HCOOH* → HCOO* + H* on Ru(0001) with 1.9 chd per nm², 1.59 nm² cell, chd: 1,3-cyclohexadiene; rev-vdW-DF2 (remark: this method missed its lab check on clean surfaces' barriers; the clean surface's cell may differ in width); energy of the transition state less that on the clean surface, both relative to the gas -0.11 eV